DFT results

Formula; Symmetry; System; Method; Calculated band gap [eV]; measured
SrGeSe3; C2/m; -; HSE06; 2.03; -
Ni2AgCuIn8; P422; -; HISS; 0.00; -
PbSn3Se4; Pm; -; HSE06; 0.84; -
Sc4Si3GeO14; P1; -; HSE06; 6.56; -
(100)-oriented SrNi2Sb2 surface; P4/nmm; film thickness 8.9 Å; HSE06; 0.00; -
(10-10)-oriented V2W surface; P63/mmc; film thickness 4.2 Å; r2SCAN+SOC; 0.00; -
BaAu2VSe4; I222; -; PBEsol; 0.00; -
InSe; C2/m; -; r2SCAN+rVV10; 0.73; InSe (phase not stated): band gap 1.2 eV
(010)-oriented HfNiP surface; Pnma; film thickness 5.5 Å; PBEsol; 0.00; -
(001)-oriented InSnSe3 surface; P-1; film thickness 21.6 Å; optPBE-vdW; 0.00; -
Sc10SbAs7Se2; Pm; -; HISS; 0.00; -
Ru2Co2NiAl5; -; (11-20) film, slab thickness of about 8 Å, surface indexed in the ordered cell; PBEsol; 0.00; -